Hf4Ru3Ir in No. 139 by DFT-HSE06 => computed band gap 0.00 eV
CaNiPN, thin (100)-oriented layer, thickness t ≈ 7 Å (ordered-cell indices), Ba substitution at the outermost Ca sites by DFT-HSE06 => computed band gap 0.00 eV
InGa2N2As in No. 44, (100)-oriented surface, 6.9-Å-thick slab by DFT-r2SCAN => computed band gap 0.00 eV
PbBrI in No. 62 by GW (G0W0 from r2SCAN) => computed band gap 3.54 eV
La2RhPtP2 in P-6m2, (11-20) surface, 6.2 Å film by DFT-HSE06 => computed band gap 0.00 eV
Co2Cu5 in No. 12, (100)-oriented surface, 8.2-Å-thick slab by HSE12s => computed band gap 0.00 eV
SrAgIn in No. 189 by DFT-r2SCAN => computed band gap 0.00 eV
Ca2CdN2 in No. 139 by TPSS (remark: doubtful: the gap is so narrow that the bands may be crossed or inverted) => computed band gap 0.06 eV
LaFe2Si in No. 166, (11-20)-oriented surface, 8.1-Å-thick slab by optPBE-vdW => computed band gap 0.00 eV
LaZnAl in No. 12, (110)-oriented surface, 11.8-Å-thick slab by DFT-PBEsol => computed band gap 0.00 eV
PdAu2Al6 in Immm by r2SCAN+rVV10 => computed band gap 0.00 eV
Ag2Cu2TeO6 in No. 12, (010)-oriented surface, 4.4-Å-thick slab by DFT-r2SCAN (remark: not the ground state; doubtful: the gap is so narrow that the bands may be crossed or inverted) => computed band gap 0.14 eV
PuOCl in No. 129 by DFT-HSE06 (remark: doubtful) => computed band gap 1.46 eV
Mg4PtCu in No. 97, (100)-oriented surface, 9.6-Å-thick slab by DFT-PBEsol => computed band gap 0.00 eV
ZrPtSe4 in No. 12, 2D sheet, 2-layer by rVV10 => computed band gap 0.46 eV
CaHSBr in No. 186, (11-20)-oriented surface, 10.8-Å-thick slab by TASK => computed band gap 5.67 eV
NiNbO4 in No. 12, (001)-oriented surface, 6.1-Å-thick slab by DFT-HSE06 => computed band gap 1.24 eV
CaPt3P in No. 107 by HSEsol+SOC => computed band gap 0.00 eV; vs observed: CaPt3P (antiperovskite-based tetragonal, P4/nmm): band gap 0 eV (a metal, no gap)
BaPt2Al2 in I4/mmm, (100) surface, 8.5 Å film by DFT-HSE06 => computed band gap 0.00 eV
SrCa8Bi6 in R-3 by PBEsol+D3(BJ) => computed band gap 0.44 eV
Fe2Hf3Si4 in No. 12, (010)-oriented surface, 3.9-Å-thick slab by DFT-HSE06 => computed band gap 0.00 eV
AgAuCuSn, thin (010)-oriented layer, thickness t ≈ 9 Å (ordered-cell indices), Ni substitution at the outermost Ag sites by DFT-PBEsol => computed band gap 0.00 eV
Mg2Rh in P-62m, (10-10) surface, 12.9 Å film by DFT-HSE06 => computed band gap 0.00 eV
Ti2MoPd in No. 225, (110)-oriented surface, 6.6-Å-thick slab by HSE12s => computed band gap 0.00 eV